At the r2SCAN+rVV10 level, the band of the antisymmetric Ru-C stretch of CH bonded to two C and Ru (mixed with the skeletal bend at CH bonded to two C and Ru; 2 modes per cell) at the reacting site after the step RuCp2 → Ru(C5H5)* + C5H5* on bare Rh(111) (1.0 nm² cell) (remark: such values missed their lab check in r2SCAN+rVV10; the product may have lower forms) shows a ν̃_harm of the band's lowest-wavenumber component of 322 cm⁻¹ and a maximum harmonic wavenumber among the band's modes of 329 cm⁻¹.
According to r2SCAN+rVV10, the band of the bend of CH bonded to two C and Ru (mixed with the skeletal bend at CH bonded to two C and Ru; the 6th highest in wavenumber of 6 such; 5 modes per cell) at the reacting site before the step O-Ru(C5H5)(CO)2* + H2O → O-Ru(OH)(CO)2* + CpH (earlier: RuCpEt(CO)2 binds at O-H and loses Et as C2H6) on α-cristobalite SiO$_2$(101) slab bearing 4.9 single silanols (≡Si-OH) per square nanometer of surface (in-plane cell area of 1.6 nm²) (remark: such values missed their lab check in r2SCAN+rVV10) has a ν̃_harm of the band's lowest-wavenumber component of 824 cm⁻¹ and a maximum harmonic wavenumber among the band's modes of 875 cm⁻¹.